DFT results

## AlGa$_{2}$P$_{2}$As (P3m1), +2.4% (0001) biaxial strain
r²SCAN results
energy relative to the unstrained cell: 13.61 meV/atom
mean in-plane stress, positive in tension: 4.234 GPa

## AlGa$_{5}$P$_{2}$Sb$_{4}$ (P3m1)
r²SCAN results
lowest optical phonon at the zone centre (negative if imaginary): 33.44 cm⁻¹

## Zn$_{2}$Ca (Imma)
GGA-PBEsol results
resistivity at 300 K: 20 μΩ cm

## CdZnGe2Sb4 (I-4)
HSE results
calculated band gap: 0.2 eV

## IrPbLiH$_{6}$ (F$\bar{4}$3m)
SevenNet-0 (machine-learned potential) results
formation energy: -0.2 eV/atom

## In5GaSe3S3 (P3m1), +1.5% biaxial strain in the (0001) plane
HSE06+D3(BJ) results
lowest optical phonon at the zone centre (negative if imaginary): 19.55 cm⁻¹

## stannite CZGSe, -1% (001) biaxial strain
GGA-PBEsol results
lowest optical phonon at the zone centre (negative if imaginary): 59.09 cm⁻¹

## hexagonal La2O3 (P-3m1), +1.8% shear strain between [1-100] and [0001]
PET-MAD-S 1.6 (machine-learned potential) results
energy relative to the unstrained cell: 0.840 meV/atom
shear stress: 0.908 GPa

## BiInScO$_{2}$ (I4mm), +1.2% (001) biaxial strain
GGA-PBEsol results
remark: without LO-TO splitting
highest zone-center phonon: 532 cm-1

## CoRhBaP$_{2}$ (I$\bar{4}$m2)
r²SCAN results
lowest optical phonon at the zone centre (negative if imaginary): 88.70 cm⁻¹

## In$_{4}$BAs$_{5}$ (R3m), lattice fixed to that of In$_{4}$BSb$_{5}$
PET-OMat-S (machine-learned potential) results
lowest optical phonon at the zone centre (negative if imaginary): -47.56 cm⁻¹

## antiperovskite InLu$_{3}$N (Pm$\bar{3}$m)
r2SCAN+rVV10 results
calculated band gap: 0.0 eV

## NbTiHf$_{2}$N$_{4}$ (P3m1)
GGA-PBEsol results
lowest optical phonon at the zone centre (negative if imaginary): 98.42 cm⁻¹
resistivity from phonons at 300 K (in the basal plane): 97.94 μΩ cm
resistivity from phonons at 300 K (along c): 15.02 μΩ cm
electron-phonon coupling constant λ: 0.479
electrons' mean free path at 300 K: 4.363 nm

## SnFeMnV (F$\bar{4}$3m)
optPBE-vdW results
volume: 13 Å³/atom

## GaInMg$_{4}$Sb$_{2}$N$_{8}$ (Pm)
SevenNet-0 (machine-learned potential) results
elastic Debye temperature: 478.2 K

## GaAgZr$_{2}$ (P4/mmm)
r2SCAN+rVV10 results
density of states within about 0.2 eV of the Fermi level: 0.837 states/eV per atom
mean Fermi velocity: 3.902 10⁵ m/s